Computed values

DyTlSe2 in R-3m, hole-type charge carriers / hybrid DFT (HSE06) / Seebeck coefficient at room temperature and a carrier concentration of 1e+18 cm⁻³ 330 μV/K / Seebeck coefficient at room temperature and a carrier concentration of 1e+19 cm⁻³ 149 μV/K / Seebeck coefficient at room temperature and a carrier concentration of 1e+20 cm⁻³ 42 μV/K
Ba4OBr6 in P6_3mc, hole-type charge carriers / r2SCAN + SOC (remark: The holes are so heavy that they may hop rather than move in bands, which the calculation assumes) / Seebeck coefficient at room temperature and a carrier concentration of 1e+18 cm⁻³ 732 μV/K / Seebeck coefficient at room temperature and a carrier concentration of 1e+19 cm⁻³ 534 μV/K / Seebeck coefficient at room temperature and a carrier concentration of 1e+20 cm⁻³ 337 μV/K / Seebeck coefficient at room temperature and a carrier concentration of 1e+21 cm⁻³ 148 μV/K
double perovskite ReBa2LiO6 in Fm-3m, conduction electrons / r2SCAN + SOC / Seebeck coefficient at room temperature and a carrier concentration of 1e+18 cm⁻³ -609 μV/K / Seebeck coefficient at room temperature and a carrier concentration of 1e+19 cm⁻³ -411 μV/K / Seebeck coefficient at room temperature and a carrier concentration of 1e+20 cm⁻³ -220 μV/K / Seebeck coefficient at room temperature and a carrier concentration of 1e+21 cm⁻³ -74 μV/K
As2O5 in P2_12_12_1, conduction electrons / HSE06 + SOC / Seebeck coefficient at room temperature and a carrier concentration of 1e+18 cm⁻³ -375 μV/K / Seebeck coefficient at room temperature and a carrier concentration of 1e+19 cm⁻³ -188 μV/K / Seebeck coefficient at room temperature and a carrier concentration of 1e+20 cm⁻³ -56 μV/K